First-principles data

Compound  Symmetry  Functional  Result
Cl6KMgV  #15  r2SCAN+U+rVV10  volume 26 Å³ per atom
NbFe4B2  Cmmm  DFT (r2SCAN)  site moments (Nb) -0.11 μB; site moments (B) -0.07 μB